[DFT (PBEsol)] PtAgCu2 (space group R-3m), (11-20) surface, 6.8 Å film (remark: doubtful): N(E) within ~0.2 eV of EF = 0.472 states/eV per atom